Ti2FePdSb2 in I-42d, tetragonal was studied in r2SCAN, where its CBM effective mass equals 1.80 m0.

Within r2SCAN, KCa2Ta3O10 in P4/mmm, tetragonal is found to have a CBM effective mass of 0.44 m0.

Li2BaS2 in I4/mmm, tetragonal was studied in r2SCAN, where its CBM effective mass equals 0.60 m0.

Within r²SCAN+U+rVV10, SnVBr4 in P2/m is found to have a CBM effective mass of 1.10 m0.

Mg2WO5 in Cmcm, orthorhombic was studied in r2SCAN, where its CBM effective mass equals 1.50 m0.

Within r2SCAN, NaLaSiO4 in Pnma, orthorhombic is found to have a CBM effective mass of 0.80 m0.

Within r2SCAN, CuAu-I Ga0.5Al0.5As is found to have a CBM effective mass of 0.17 m0.

CH9Cl2N5 in P21/c, monoclinic was studied in r²SCAN+rVV10, where its CBM effective mass equals 5.10 m0.

Within r²SCAN+rVV10, C12H9ClN2O2Ru in P-1, triclinic is found to have a CBM effective mass of 6.20 m0.

B8O in C2/m was studied in r2SCAN, where its CBM effective mass equals 0.64 m0.

Eu(NH3)(BH4)2 in Pnma, orthorhombic was studied in r2SCAN, where its CBM effective mass equals 1.60 m0.

Within r²SCAN+rVV10, Cs2Ag2SnTe4 in Fmm2 is found to have a CBM effective mass of 0.46 m0.

DyUSe4 in C2/m, monoclinic was studied in r²SCAN+rVV10, where its CBM effective mass equals 7.40 m0.

Within r²SCAN+U, SrWF5 in C2/c, monoclinic is found to have a CBM effective mass of 0.62 m0.

Tl2VF5 in C2/c was studied in r²SCAN+U, where its CBM effective mass equals 19.00 m0.

Within r2SCAN, Tl3Sc(PO4)2 in P-3m1, trigonal is found to have a CBM effective mass of 0.65 m0.

MgGeSe3 in P21/m, monoclinic was studied in r²SCAN+rVV10, where its CBM effective mass equals 0.32 m0.

Within r²SCAN+U, SrZnMnF6 in P312, trigonal is found to have a CBM effective mass of 0.54 m0.

Within r²SCAN+U+rVV10, LiTl2MnCl5 in Cmc21, orthorhombic is found to have a CBM effective mass of 0.66 m0.

Within r2SCAN, GaV4Te4Se4 in F-43m is found to have a CBM effective mass of 3.20 m0.

Within r²SCAN+U+rVV10, RbKVCl6 in C2, monoclinic is found to have a CBM effective mass of 9.00 m0.

Tb7CoI12 in R-3, rhombohedral was studied in r²SCAN+rVV10, where its CBM effective mass equals 2.50 m0.

Na2LiMnCl6 in P1, triclinic was studied in r²SCAN+U, where its CBM effective mass equals 11.00 m0.

BaYAlS4 in P21/m, monoclinic was studied in r²SCAN+rVV10, where its CBM effective mass equals 0.67 m0.

Within r²SCAN+rVV10, CdTcCl6 in P-31m, trigonal is found to have a CBM effective mass of 23.00 m0.

Within r²SCAN+rVV10, niobium oxide trichloride (NbOCl3) in P42/mnm, tetragonal is found to have a CBM effective mass of 1.20 m0.

Within r2SCAN, CsNi(CN)2Cl in I4/mmm, tetragonal is found to have a CBM effective mass of 8.20 m0.

EuSnI4 in P2/m, monoclinic was studied in r²SCAN+rVV10, where its CBM effective mass equals 0.59 m0.

KRhH2Cl8 in P-1, triclinic was studied in r²SCAN+rVV10, where its CBM effective mass equals 4.60 m0.

Within r²SCAN+rVV10, CdIn4P4Se in R3m, rhombohedral is found to have a CBM effective mass of 0.09 m0.

Within r²SCAN+U+rVV10, Cs2MoI2Cl4 in I4/mmm, tetragonal is found to have a CBM effective mass of 6.10 m0.

BiZnO3 in R3, rhombohedral was studied in r2SCAN, where its CBM effective mass equals 1.20 m0.